| Formula | Symmetry | Method | Remark | Total energy with respect to the P-3c1 configuration with 50% unlike-atom pairs [meV/atom] |
|---|---|---|---|---|
| Mg4Ta2O9 | P3 | LDA | doubtful: it includes the strain energy of another functional's geometry | 297.9 |